Simulation summary

Calculations on the band of the O-H stretch of weakly hydrogen-bonded OH bonded to two La (one mode per cell) at the reacting site before the step O-H* + MoO2Cl2 → O-MoO2Cl* + HCl on hydroxylated hexagonal La2O3(0001) at a coverage of 10.0 OH per nm² (simulation cell of 1.2 nm²) with rev-vdW-DF2 (remark: one of several forms of this termination) yield a mean length of the stretching bonds of 0.972 Å.

Calculations on a Tc_C center in cubic diamond (carbon) (net spin moment: 1 μB for charge 0, 0 μB for charge -1) with r2SCAN meta-GGA (remark: such values missed their lab check) yield an emission width at 0 K (electron capture at charge 0) of 0.13 eV and an emission width at 0 K (hole capture at charge -1) of 0.13 eV.